Calculated properties

galena (lead sulphide), copper dopant on a lead site (Cu_Pb), with the pure elements as reservoirs by HSE06 (remark: not checked against measurements) -> defect formation enthalpy with the Fermi energy at midgap 0.74 eV, energetically most favorable charge state, Fermi level halfway between VBM and CBM -1 e, energy of formation for net charge -1 with the electron chemical potential at the VBM 1.14 eV
Nb in place of one Cu atom in the top plane of the Cu(110) surface by BEEF-vdW on rescaled rev-vdW-DF2 geometries (remark: the same calculation in rev-vdW-DF2 missed its lab check on pure metals) -> substitution energy E_sub (Nb on the Cu site, elemental solid reference states) 2.12 eV, segregation energy relative to the equivalent site 3.7 Å below the surface (negative if this site is favored) 0.91 eV
cuprite (dicopper oxide), interstitial hydrogen (H_i), charge +1, Cs symmetry, local vibrational mode: the 5th highest of 6 found about its light atoms, mostly of atoms other than the defect's H, in a phonon gap by r2SCAN (remark: its lab check passed, but had no case like this; the structure may be metastable in r2SCAN) -> harmonic vibrational frequency 474 1/cm, harmonic LVM frequency ω after D-for-H substitution at the defect 457 1/cm, harmonic vibrational frequency with ¹⁸O substituted for ¹⁶O at an O site 0.98 Å from the defect H atom 456 1/cm
F-43m InSb host with scandium incorporated at 3.12% of the indium lattice positions (4.5×10²⁰ cm⁻³), periodic array of neutral dopants, at the undoped r2SCAN+rVV10 lattice, no spin-orbit coupling by HSE06 on r2SCAN geometries (remark: not checked against measurements) -> rms electron–defect scattering matrix element of the dopant multiplied by supercell volume Ω, for q = 0.83 Å⁻¹ at 0.74 eV from the conduction band edge 130 eV Å³